DFT results

| compound | symmetry | system | functional | remark | result | experiment |
|---|---|---|---|---|---|---|
| Ba2GeAs2 | P21/c | (11-1) slab | r2SCAN | - | ionization energy 3.05 eV | - |
| GaSiO3 | P-31m | - | PBEsol | - | formation energy -2.35 eV per atom | - |
| MoCa6O8 | Fm-3m | - | r2SCAN+U | - | computed band gap 1.60 eV | - |
| SnBiO2Cl | Cmcm | (110) slab | r2SCAN+rVV10 | - | ionization energy 5.19 eV | - |
| AgCa2Si3 | Fmmm | - | r2SCAN | - | density 3.51 g/cm³; energy above competing phases -78 meV/atom; cohesive energy 4.02 eV/atom; states at Fermi level 0.13 per eV per atom | - |
| MnLiI3 | C2/m | - | r2SCAN+rVV10 | - | density 4.18 g/cm³; energy above competing phases 50 meV/atom; cohesive energy 2.87 eV/atom | - |
| Pt2Ge3 | Pnma | interstitial As | r2SCAN | with the framework broken | binding energy of one added As atom -1.67 eV | - |
| Bi2SmO4Br | P4/mmm | - | r2SCAN | - | formation energy -2.15 eV per atom | - |
| Sn2MnO6 | P42/mnm | element: Mn | PBEsol+U+V | - | mean U by linear response 7.78 eV; mean V to the ligands by linear response 1.31 eV; d share of the valence-band top by PBEsol+U+V 0.00 % | - |
| Co4PrB | P6/mmm | - | r2SCAN | - | bulk modulus 153 GPa | - |
| ordered GeTe0.75S0.25 | R3m | (10-11) slab | r2SCAN+rVV10 | - | surface energy 0.31 J/m² | - |
| ordered Ta0.5Nb0.5C | R-3m | single antimony impurity atom | r2SCAN | - | heat of solution of Sb on Nb's site 4.77 eV; heat of solution of Sb on Nb's site at saturation 4.77 eV; change of volume by one atom of Sb on Nb's site 5.0 Å³ | - |
| Rh2BiSb | P-6m2 | (20-21) surface | PBEsol | - | surface energy 1.16 J/m² | - |
| ordered MgTe0.5Se0.5 | R3m | point defect Au_i | the study of a defect (r2SCAN+rVV10, against HSE06's band edges, with one trapped carrier's self-interaction removed) | - | defect's formation energy in mid-gap, under the growth that favours it 1.28 eV; interstitial's formation energy in mid-gap, from its element 1.28 eV | - |
| CdInSbTe | Pmn21 | (100) surface | r2SCAN+rVV10 | - | surface energy 0.46 J/m² | - |
| TaHfN | P3m1 | - | r2SCAN | - | mean surface energy of the equilibrium shape 2.30 J/m²; share of the equilibrium shape on its main form of face 72 %; flatness of the equilibrium shape 1; elongation of the equilibrium shape 1.16; sphericity of the equilibrium shape 0.88; formation energy of a 5 nm particle -0.925 eV per atom | - |
| 1T-zirconium(IV) sulfide | - | - | HSE06 | - | computed band gap 1.75 eV | band gap = 1.68 eV (C6, indirect) |
| In4Pd17Se4 | I4/m | (110) slab | r2SCAN | - | adsorption energy of H by r2SCAN -0.47 eV; adsorption energy of CO by r2SCAN -1.922 eV; adsorption energy of H less that of CO by r2SCAN 1.45 eV | - |
| Tb2Ir2Be | C2/c | (101) surface | r2SCAN | - | surface energy 1.44 J/m² | - |
| AlTa12 | R-3m | - | r2SCAN | - | shear modulus 52 GPa; Young's modulus 144 GPa | - |
| Cd12Mg4Te15Se | R3m | - | HSEsol | - | computed band gap 1.87 eV | - |
| Chevrel phase Mo6HoSe8 | - | (11-20) slab, slab: large | RPBE | - | adsorption energy of OH by RPBE -0.722 eV | - |
| Pd8Fe | I4/mmm | - | r2SCAN | - | shear modulus 65 GPa; Young's modulus 175 GPa | - |
| Ag2SrSiS4 | I222 | - | evGW0 from r2SCAN | - | least direct gap by evGW0 2.58 eV | - |